DFT results

$\mathrm{Ge_{Al}}$–$\mathrm{Si_{Al}}$ in wurtzite aluminum nitride [P6$_3$mc, no. 186] (charge -2, atom: N with 1 Si at 1.65 Å and 2 Al at 1.82 to 1.83 Å, 1.7 Å from the defect) was studied in r2SCAN ΔSCF (remark: such values missed their lab check), where its E$_B$(N 1s) − E$_B$(N 1s, perfect crystal) equals -1.95 eV, its N 1s BE shift due to initial-state effects, relative to the perfect lattice equals -1.84 eV and its final-state contribution to the N 1s core-level shift relative to the perfect crystal equals -0.11 eV.

Within rev-vdW-DF2, an ordered monolayer of the phosphonic acid C6H7O3P (R-PO(OH)2 → RPO3H* + ½ H2, R = phenyl) on unmodified nickel (111) (Γ = 3.21 molecules nm⁻², 1/cell) (remark: not checked against measurements; uncertain by about 0.2 μB) is found to have a spin moment change Δm$_s$ of the FM slab on coating of 0.3 μB per molecule.

Within r2SCAN ΔSCF, $\mathrm{Al_{Y}}$–$\mathrm{Hf_{Y}}$ in cubic yttrium oxide (charge -1, on the Y site with 6 O at 2.25 to 2.33 Å and the Y site with 6 O at 2.28 Å, atom: O with 1 Hf at 1.97 Å and 2 Y at 2.20 to 2.29 Å, 2.0 Å from the defect) (remark: such values missed their lab check) is found to have an E$_B$(O 1s) − E$_B$(O 1s, perfect crystal) of -0.73 eV, an O 1s BE shift due to initial-state effects, relative to the perfect lattice of -0.58 eV and a final-state contribution to the O 1s core-level shift relative to the perfect crystal of -0.15 eV.

Within B3LYP-D4/C-PCM, the fourth transition state in the aqueous cleavage of the Si-N bond of Si(NH2)2(OH)-N(SiH3)2 (a cluster model of silicon nitride) by two HF (3 further explicit waters, etchant at 1 mol/L, its parts already together, associative path; at this point: 2 H transfers) is found to have a d(Si–N) for the bond to the leaving group of 1.968 Å and an imaginary frequency (absolute value) of 894 cm⁻¹.

Within DD-PBE0 on HSE06 geometries, C on O's site next to interstitial Cu in alpha-Al2O3 [R-3c] (charge 0, spin 1/2, about C1 symmetry, nucleus: O with 4 Al at 1.88 to 2.12 Å and 1 Cu at 2.06 Å, 2.06 Å from the atom with the most spin) is found to have an isotropic hyperfine parameter a for ¹⁷O of -35.6 MHz, a uniaxial hyperfine constant b of the oxygen-17 nucleus (A∥ = a + 2b) of -7.98 MHz, an electric quadrupole interaction constant eQV_zz/h of O-17 of 1.44 MHz and an integrated spin magnetization in the atom's Voronoi volume of 0.042 electrons.

cubic In$_2$O$_3$ (space group Ia-3) in which Br replaces 2.08% of the O atoms (9.5×10²⁰ cm⁻³) (periodically doped with neutral impurities, r2SCAN cell parameters from before doping, excluding SOC) was studied in LAK on r2SCAN geometries (remark: not checked against measurements), where its VBM shift upon doping, with host-core alignment equals -0.032 eV, its band-unfolding weight of the VBM state equals 96 %, its Br-projected weight of the valence-band edge equals 1.3 %, its shift of the conduction band minimum on doping, referenced to the host atomic cores equals 0.004 eV, its retained spectral weight at the conduction band minimum (CBM) equals 98 % and its Br share of the CB edge equals 0.9 %.

Within optB88-vdW//rev-vdW-DF2, the cleavage of adsorbed diethylaluminum cyclopentadienyl into Al(C2H5)(Cp)* and C$_2$H$_5$* on the Al/Co-terminated (110) surface of CoAl (remark: the same calculation in rev-vdW-DF2 missed its lab check; an adsorbate's ring lies on the surface, and has nearly left its metal; the program warned about an electronic state; the top lies below the separated reactants or products) is found to have an E$_{TS}$ − E$_{IS}$, with the adsorbed reactant as initial state of -0.01 eV.

B on Be's site in wurtzite BeO [P63mc] (net spin 0 μB at charge +1 and 1 μB at charge 0) was studied in DD-r2SCAN (remark: one charge is never the lowest (negative U); one vibration describes it poorly; such values missed their lab check), where its Huang–Rhys S of the final charge state +1 after a vertical transition at the geometry of charge state 0 equals 36, its effective vibrational energy ħΩ of the charge +1 state along the +1/0 configuration coordinate equals 110 meV, its effective vibrational energy ħΩ of the charge 0 state along the +1/0 configuration coordinate equals 76 meV and its emission linewidth at 0 K for hole capture by the 0 charge state equals 1.00 eV.

hydrolytic Hf–N bond cleavage with H$_3$O⁺ in acidic aqueous solution (oxidised hafnium nitride surface modelled as a HfF$_3$-NH$_2$ cluster) (1 M etchant, +3 explicit H2O, hydrolytic cleavage) was studied in ωB97M-V/C-PCM//B3LYP-D4 (remark: this method missed its lab check; includes the metal's uptake of water; the metal may hold too few waters), where its ΔG(separated reactants → reactant complex) at 25 °C equals -195.8 kJ mol⁻¹, its relative free energy of the transition state with respect to the separated reactants, Hf-N scission and H transfer at 25 °C equals -158.2 kJ mol⁻¹ and its product-complex free energy at 25 °C, referenced to the free reactants equals -216.5 kJ mol⁻¹.

Within PBEsol with spin-orbit coupling, an SnS-type monolayer of SiGeTe$_2$ (Si and Te above, Ge and Te below) (structure relaxed starting from a polar configuration) (remark: not checked against measurements; another form is lower than the polar one) is found to have a calculated E$_{gap}$ of 0.38 eV.

Si on Hf's site near the interface of Hf0.5Zr0.5O2/SiO2 on Si(001) (site bound to 6 O in a-Hf$_{0.5}$Zr$_{0.5}$O$_2$, 0.7 Å away from interface 2, the first between SiO$_2$ and Hf$_{0.5}$Zr$_{0.5}$O$_2$) was studied in HSE06 (remark: one site in one model; shallow levels aren't counted), where its charge state stable for all Fermi levels in the Si band gap equals 0.00 e.

Ta(NMe2)5 adsorbed on bare Pt(111) (coverage 0.94 per nm², intact) was studied in r2SCAN+rVV10 in VASP (remark: this method missed its lab check; partly dissociated, with a bond stretched by over 18%), where its adsorption energy (negative if bound) equals -2.24 eV.

Within r2SCAN+rVV10, Mn-doped wurtzite ZnO with Mn on 25% of cation sites (zero stress, one Zn$_{36}$Mn$_{12}$O$_{48}$ special quasirandom structure (SQS)) (remark: an electronic state is unsure) is found to have a cell volume divided by the number of cation sites of 24.12 Å^3, a unit-cell c/a ratio of 1.607, a mean u parameter of 0.3803 and a total magnetic moment of the cell (spin only, ferromagnetic initialization) of 60 Bohr magnetons.

Within RPBE on rescaled r2SCAN geometries, a free-standing 1.74 nm thick (110) film of TaC [Fm-3m] (11 atomic layers, 300 K, current along [001]) (remark: not checked against measurements) is found to have a width-normalised Sharvin conductance G$_{Sh}$/W of 17.6 G₀/nm, a ballistic conductance per unit area of 0.778 ×10¹⁵ S/m², a (G$_{bal}$/A)/(G$_{bal}$/A)_bulk of 0.838 and a σ/σ$_{bulk}$ (same constant τ) of 0.638.

Interstitial Ti in Ge4Se3S [P-1] (an ordered alloy, with the pure elements as reservoirs) was studied in HSE06 (remark: a lower state may be missing; a hybrid suits this metal reservoir poorly; not checked against measurements), where its defect formation energy E^f for a mid-gap Fermi level equals 0.02 eV, its preferred defect charge q with the electron chemical potential at mid-gap equals 2 e, its E$_f$(q = +3, E$_F$ = E$_{VBM}$) equals -1.96 eV, its E$_f$(q = +2, E$_F$ = E$_{VBM}$) equals -1.44 eV, its E$_f$(q = +1, E$_F$ = E$_{VBM}$) equals -0.51 eV and its E$_f$(q = 0, E$_F$ = E$_{VBM}$) equals 0.45 eV.

Fe solute in divanadium nitride [P$\bar{3}$1m, no. 162] (Δμ$_i$ ≤ 0 and vacancy E$_f$ ≥ 0 as the only bounds on the rich limits, no limits from other compounds) was studied in optB86b-vdW on r2SCAN geometries (remark: the same calculation in r2SCAN missed its lab check), where its activation energy for V-vacancy-mediated diffusion at equilibrium under V-rich conditions, referenced to the most stable site equals 4.93 eV and its activation energy for V-vacancy-mediated diffusion at equilibrium under N-rich conditions, referenced to the most stable site equals 3.29 eV.

interstitial O near the interface of amorphous HfO2 on amorphous In2O3 (3.0 Å into the amorphous HfO2 from interface 2, bonded to 3 Hf + 1 O at charge 0, bonded to 3 Hf at charge -2) was studied in HSE06 (remark: one site in one model), where its net spin polarization N↑ − N↓ in charge state -2 equals 0.00 Bohr magnetons, its shortest bond distance from the O atom, to a neighbouring Hf, charge state -2 equals 2.068 Å and its IAO-based partial atomic charge on O at total charge -2 equals -0.78 e.

Within LAK on r2SCAN geometries, a Ga atom (bonded to 4 O at 1.81 to 1.87 Å) in amorphous In-Ga-Zn oxide (In:Ga:Zn = 1:1:2) (defect-free, quenched sample 7) (remark: such values missed their lab check; a learned potential made the glass) is found to have a ⁷¹Ga quadrupolar coupling constant C_Q of 18.9 MHz.

Ni-terminated δ-Ni$_2$Si(100) with Nb substituted for one Si atom 3.1 Å below the surface (crystal axes b, a, c in order of increasing length) was studied in RPBE on rescaled rev-vdW-DF2 geometries (remark: the same calculation in rev-vdW-DF2 missed its lab check on pure metals; the clean slab may be magnetic), where its substitution energy of Nb for Si relative to bulk Nb and bulk Si equals 1.72 eV.

$\mathrm{v_{P}}$–$\mathrm{H_{i}}$ in zinc-blende gallium phosphide [F$\bar{4}$3m, no. 216] (charge 0, C2v symmetry, atom: the defect's H, with 2 Ga as neighbours) was studied in r²SCAN (remark: the cell may be too small; may depend on the cell's size and k-points), where its highest local vibrational mode (LVM) frequency with only this atom allowed to move equals 817 cm⁻¹, its ν̃_E (intermediate-stiffness axis, all other atoms fixed) equals 766 cm⁻¹ and its single-atom vibrational frequency in the softest direction with all other atoms frozen equals 707 cm⁻¹.

Mg on Hf's site in HfO2 [P42/nmc] was studied in HSE06 (remark: the host's gap may be too narrow), where its trap level E$_t$ − E$_v$ (0/2+) equals 1.59 eV and its trap depth E$_c$ − E$_t$ (0/2+) equals 4.74 eV.

Within r²SCAN, brittle cleavage parallel to the (10$\bar{1}$0) crystallographic plane of Pd$_2$Al$_3$ [P$\bar{3}$m1, no. 164] (D5₁₃ lattice, split between planes spaced 1.22 Å, with an Al surface layer on one side and a mixed Pd,Al surface layer on the opposite side) is found to have a number of broken bonds per unit area of 46.0 per nm² and a longitudinal elastic constant normal to the plane of 238 GPa.

The reaction B(C2H5)3(g) + NH2* → NH(B(C2H5)2)* + C2H6(g) (exchange with a surface group; the two bonds swap partners) at a surface Ga atom on H-precovered GaN(0001), reaction site excepted (0.75 ML H coverage, H on an adjacent Ga, 1.05 nm² surface cell) was studied in RPBE//r2SCAN+rVV10 (remark: not checked against measurements; the surface rearranged as it relaxed), where its E$_a$ (relative to an intermediate) equals 1.60 eV, its apparent barrier referenced to separated reactants equals 1.40 eV and its energy barrier of the reverse surface reaction, from adsorbed products equals 1.44 eV.

Within BEEF-vdW on rescaled rev-vdW-DF2 geometries, interstitial Cl in the subsurface of Co/Si-terminated CoSi$_2$(110) (most stable subsurface site at depths of 2.15 to 4.3 Å, 1.2 Cl per nm²) (remark: the same calculation in rev-vdW-DF2 missed its lab check on pure metals; metastable, as a structure with a displaced host atom lies over 1 eV lower) is found to have a ΔE$_{abs}$(Cl) vs. HCl(g) − ½ H$_2$(g) (< 0 exothermic) of 4.95 eV and an energy with respect to surface-adsorbed Cl of 5.90 eV.

the Ru(acac)2(CO)$_2$* → Ru(CH$_3$C(O)CHC(CH$_2$)O)(acac)(CO)$_2$* + H* step on Ru(10$\bar{1}$5) with 5.9 CO per 100 Å² preadsorbed (1.69 nm² cell, acac: acetylacetonate) was studied in harmonic transition-state theory on RPBE//rev-vdW-DF2 (remark: any barrier to entering the layer is left out; may be too fast, as any rise to the separated fragments isn't counted), where its decadic logarithm of the reactive sticking coefficient at 300 °C in the absence of blocking by the layer equals -38.2.

Within r2SCAN+rVV10, a Cl atom (bonded to Al; accepting an H bond from N) of intact adsorbed AlMe2Cl on β-Si3N4(0001) with 6.0 F and 6.0 NH per nm² (coverage 0.67 per nm²) is found to have an interatomic distance between bonded Cl and Al atoms of 2.17 Å, a length of the hydrogen bond accepted from nitrogen, measured between H and the acceptor of 2.59 Å and a height z (z = 0 at the top heavy atom of the adsorbate-free surface) of 1.4 Å.

Within PW6B95-D3(BJ)//ωB97X-D3(BJ), the gas-phase ligand exchange Pt(acac)2 + BCl3 → Pt(acac)Cl + BCl2OC(CH3)(CHC(CH3)(O)) (acac: acetylacetonate) (remark: not checked against measurements) is found to have an enthalpy of the singlet transition state for step 2 of 2 relative to the separated reactants at 298 K of -7.5 kJ mol⁻¹.

Interstitial Pt in 4H-SiC [P63mc] (4H polytype, charge -1, spin 1/2, about C1 symmetry, nucleus: Si with 4 C at 1.87 to 1.90 Å and 1 Si at 2.54 Å, 2.54 Å from the atom with the most spin) was studied in HSE06, where its integrated spin magnetization in the atom's Voronoi volume equals 0.044 electrons, its spin-up minus spin-down s occupation in the atom's PAW sphere equals 0.003 electrons and its atomic d spin population ρ$_d$ (PAW sphere) equals 0.012 electrons.

Within r2SCAN+rVV10, α-In$_2$Se$_3$-like monolayer In$_2$O$_3$ (geometry optimized from a polar guess, CN 4 metal at the bottom and CN 6 metal at the top) (remark: not checked against measurements; the polar form has no barrier to reversal; another form is lower than the polar one) is found to have an E$_{VBM}$(K) − E$_{vac}$ (top side) of -8.296 eV and a conduction band edge at Γ with respect to the vacuum level above the slab of -7.655 eV.

Pca21-phase ZrO$_2$ with magnesium on 3.12% of its cation sites, 1.56% of its O sites vacant to compensate and a further 1.56% vacant without compensation (cell and ions relaxed to zero stress, single Zr$_{31}$MgO$_{62}$ SQS cell, single-domain state, 1 along the long axis, 3 along P measured from the fluorite phase) was studied in r2SCAN+rVV10 (remark: not checked against measurements), where its stiffness tensor element c$_{44}$ equals 79 GPa, its stiffness tensor element c$_{55}$ equals 79 GPa and its stiffness tensor element c$_{66}$ equals 112 GPa.

Within rev-vdW-DF2, COOH on CH$_2$CHCH$_2$/Ir(111) at a precoverage of 2.9 CH$_2$CHCH$_2$/nm² (surface cell area 1.03 nm²) is found to have a d(O_ads–Ir_surf), shortest of 2.22 Å, a d(C_ads–Ir_surf), shortest of 1.97 Å, a longest O-C bond length in the adsorbate of 1.35 Å and a d(O–H) in the adsorbate of 0.98 Å.

The $\mathrm{Ge_{S}}$ defect in rock-salt lead sulfide was studied in r2SCAN+rVV10 with HSE06 band edges (remark: a lower state may be missing; such peaks were too low in GaN; this method missed its lab check on levels), where its free-to-bound emission peak (radiative electron capture, initial q = -1) equals 0.44 eV.